DFT results

We ran r2SCAN with semicore states on an O atom (bonded to 1 In and 2 Ga at 1.81 to 2.20 Å) in low-density a-InGaZnO4 model with ρ = 5.24 g·cm⁻³ (pristine structure from quench run 3) (remark: such values missed their lab check; a learned potential made the glass; the sign means little, as η is near 1) and found that its nuclear quadrupole coupling constant C_Q of ¹⁷O is 4.74 MHz.